- Pd3Te (110) surface in I-4, no. 82, 14.4 Å thick: HSE03 workfunction 4.64 eV